Simulation summary

cubic antiperovskite Na3OI, +1.2% equibiaxial strain in (001) / GW (G0W0@PBE) / calculated band gap 3.12 eV
Fe2Te3O8 in C2/c / PBE+U / V/N 15.8 Å³ per atom